r2SCAN run on Y3Sc5N8 (space group C2/m, #12), neutral missing scandium atom (site 1 of 3), 32-atom host supercell finished: mean outward displacement of first-shell atoms from the defect site = 0.145 Å, max. displacement of host atoms = 0.172 Å
r2SCAN run on Ti5CrC2N4 (space group P1), neutral Ti vacancy (site 1 of 5), 24-atom cell finished: mean outward displacement of first-shell atoms from the defect site = 0.076 Å, max. displacement of host atoms = 0.146 Å
r2SCAN run on YZr4O9 (space group P1), neutral O vacancy (site 2 of 9), 28-atom cell finished: mean outward displacement of first-shell atoms from the defect site = -0.053 Å, max. displacement of host atoms = 0.241 Å
r2SCAN+D3(BJ) run on Mg2Al2Se3Te2 (space group P-3m1, #164), neutral missing tellurium atom, 63-atom host supercell finished: mean outward displacement of first-shell atoms from the defect site = -0.342 Å, max. displacement of host atoms = 0.395 Å
r2SCAN run on Ag3Al (space group P4/mmm, #123), neutral missing aluminum atom, 32-atom host supercell finished: mean outward displacement of first-shell atoms from the defect site = -0.038 Å, max. displacement of host atoms = 0.086 Å
r2SCAN run on TiWCo3Al3 (space group P-4m2), neutral Co vacancy (next to 4 Al, 4 Co and 4 W), 32-atom cell finished: mean outward displacement of first-shell atoms from the defect site = 0.014 Å, max. displacement of host atoms = 0.102 Å
r2SCAN run on C15 ZrFe2 (space group Fd-3m), neutral Zr vacancy, 24-atom cell finished: mean outward displacement of first-shell atoms from the defect site = -0.048 Å, max. displacement of host atoms = 0.287 Å
r2SCAN run on InGa4Al2P7 (space group R3m), neutral Ga-on-P antisite (site 4 of 7), 42-atom cell finished: mean outward displacement of first-shell atoms from the defect site = 0.084 Å, max. displacement of host atoms = 0.128 Å